According to r2SCAN ΔSCF on r2SCAN+rVV10 geometries, a C atom (in C10H10LaO3; bonded to H and 2 C; C-C 1.38 to 1.42 Å) of the adsorbed product of the step O-La(C5H5)2* + O3 → O-La(C5H5)(C5H5O3)* (earlier: LaCp3 binds at O-H and loses Cp as CpH) on OH-terminated α-cristobalite SiO2(101) bearing 4.9 single Si–OH groups per square nanometer (adsorbed at a surface density of 0.61 × 10¹⁴ per cm²) (remark: not checked against measurements; the product may have lower forms) has an initial-state part of the C 1s shift (relative to C bonded to H, 2 C and La in gaseous LaCp3) of 0.75 eV.